DFT (r2SCAN) run on tetragonal TiCo₂Al₃ (P4/mmm), Ge_Al (8-fold site), substitution level 1/12 finished: a-axis lattice constant = 2.798 angstrom, length of lattice vector c = 9.841 angstrom, average nearest-neighbor distance at the 8-coordinate dopant site = 2.425 angstrom, relative change in mean atomic volume = 0.216 %
DFT (r2SCAN) run on MgCdS2 (P3m1), In substituting for Cd (site 2 of 3), 1 in 9 finished: a-axis lattice constant = 4.101 angstrom, length of lattice vector c = 20.00 angstrom, average nearest-neighbor distance at the 4-coordinate dopant site = 2.590 angstrom, relative change in mean atomic volume = 1.002 %
DFT (r2SCAN) run on tetragonal Zr₅Te₄ (I4/m), P_Te, substitution level 1/12 finished: a-axis lattice constant = 10.83 angstrom, length of lattice vector c = 3.866 angstrom, average nearest-neighbor distance at the 6-coordinate dopant site = 2.711 angstrom, relative change in mean atomic volume = -0.990 %
hybrid DFT (HSE06) run on monoclinic BaH₂O₇Cl₂ (C2/c), P_O (site 4 of 4), substitution level 1/14 finished: a-axis lattice constant = 13.71 angstrom, b-axis lattice constant = 8.697 angstrom, length of lattice vector c = 9.440 angstrom, mean nearest-neighbor distance d_NN of the dopant site = 2.134 angstrom, relative change in mean atomic volume = 15.45 %